* melt-quenched amorphous Ge–As–Se (14 at.% Ge, 8 at.% As and 78 at.% Se): r²SCAN+rVV10 (remark: a learned potential made the glass; this method failed its lab check; its conductivities tend to be low) Allen-Feldman thermal conductivity at 600 K 0.131 W m-1 K-1
* melt-quenched amorphous Si-Al-Zr-O-N (cation ratio Si:Al:Zr = 70:22:8, N/(N+O) = 0.44): r²SCAN+rVV10 (remark: a learned potential made the glass) 300 K min. thermal conductivity (Cahill-Pohl) 1.4 W m-1 K-1, Cahill minimum lattice thermal conductivity κ_min at high temperature 1.8 W m-1 K-1, speed of sound (longitudinal) 7.85 km/s, shear sound velocity 4.36 km/s
* melt-quenched amorphous Sn-Ga-In-O (cation ratio Sn:Ga:In = 43:36:21): r²SCAN+rVV10 (remark: a learned potential made the glass) mass density (ρ) 6.22 g/cm^3
* melt-quenched amorphous tin silicon oxide (Sn0.77Si0.23O2): r²SCAN+rVV10 (remark: a learned potential made the glass) mass density (ρ) 5.482 g/cm^3, Young's modulus (Y) 102.780 GPa, average cation coordination 5.384, average bond distance 1.989 angstrom, formation energy -1.963 eV per atom
* amorphous Ge5Se95: r²SCAN+rVV10 (remark: a learned potential made the glass) mass density (ρ) 4.189 g/cm^3, Young's modulus (Y) 11.648 GPa, average coordination number 2.100, average bond distance 2.362 angstrom, formation energy 0.050 eV per atom
* melt-quenched amorphous Si–Te–S (46 at.% Si, 31 at.% Te and 23 at.% S): r²SCAN+rVV10 (remark: a learned potential made the glass) harmonic phonon specific heat at 500 K 0.394 J/g·K, harmonic phonon specific heat at 600 K 0.401 J/g·K
* amorphous Si51Li34Ge15 oxide: r²SCAN+rVV10 (remark: a learned potential made the glass; this method failed its lab check; its conductivities tend to be low) Allen-Feldman thermal conductivity at 300 K 0.891 W m-1 K-1, thermal diffusivity at 300 K 0.421 mm²/s
* melt-quenched amorphous ZrTiLaOx (Zr:Ti:La = 50:39:11): r²SCAN+rVV10 (remark: a learned potential made the glass) mass density (ρ) 5.00 g/cm^3